Calculated properties

When Si-terminated C49-TiSi₂(021) with one Ti atom 4.5 Å below the surface replaced by Rh (a shortest, c intermediate, b longest axis) is calculated with r2SCAN+rVV10 on rescaled rev-vdW-DF2 geometries (remark: the same calculation in rev-vdW-DF2 missed its lab check on pure metals; the real surface would probably be partly covered by its own adatoms), the substitution energy of Rh for Ti relative to bulk Rh and bulk Ti is 1.87 eV.